According to r²SCAN, HfNb2Te9 (P2_1/m, monoclinic) (wavelength: 633, thickness: 10) has a b* of -5, a C*_ab of 5, a solar-weighted absorptance of a planar surface of 54 %, a visible light transmission (VLT) at 10 nm film thickness of 36 %, an energy width of the hyperbolic regime of 0.48 eV and a difference in reflectivity between polarization directions at a wavelength of 633 nm of 15 points.
At the r²SCAN level, AlB2-type MgB2 (P6/mmm) (wavelength: 633, thickness: 10) shows a b* of 19, a C*_ab of 20, a solar-weighted absorptance of a planar surface of 27 %, a visible light transmission (VLT) at 10 nm film thickness of 61 %, an energy width of the hyperbolic regime of 0.00 eV and a difference in reflectivity between polarization directions at a wavelength of 633 nm of 35 points.
At the r²SCAN level, NiVTeBr2 (P-3m1) (wavelength: 555, thickness: 200) shows a b* of 6, a C*_ab of 12, a solar-weighted absorptance of a planar surface of 71 % and a visible light transmission (VLT) at 200 nm film thickness of 4 %.
At the PBEsol level, Nb5N6 (P63/mcm) (wavelength: 633, thickness: 10) shows a b* of 6, a C*_ab of 6, a solar-weighted absorptance of a planar surface of 50 %, a visible light transmission (VLT) at 10 nm film thickness of 24 %, an energy width of the hyperbolic regime of 0.00 eV and a difference in reflectivity between polarization directions at a wavelength of 633 nm of 10 points.
According to PBEsol, CaTi3N4 (R-3m, rhombohedral) (wavelength: 555, thickness: 200) has a b* of -15, a C*_ab of 16, a solar-weighted absorptance of a planar surface of 49 %, a visible light transmission (VLT) at 200 nm film thickness of 2 %, an energy width of the hyperbolic regime of 0.09 eV and a difference in reflectivity between polarization directions at a wavelength of 555 nm of 4 points.
According to r²SCAN, Ca8MnGe (P4/nmm) (wavelength: 555, thickness: 10) has a b* of 6, a C*_ab of 7, a solar-weighted absorptance of a planar surface of 42 %, a visible light transmission (VLT) at 10 nm film thickness of 51 %, an energy width of the hyperbolic regime of 0.00 eV and a difference in reflectivity between polarization directions at a wavelength of 555 nm of 8 points.
At the PBEsol level, Nb3Sb (Pm-3n) (wavelength: 633, thickness: 10) shows a b* of 2, a C*_ab of 3, a solar-weighted absorptance of a planar surface of 39 %, a visible light transmission (VLT) at 10 nm film thickness of 13 %, an energy width of the hyperbolic regime of 0.00 eV and a difference in reflectivity between polarization directions at a wavelength of 633 nm of 0 points.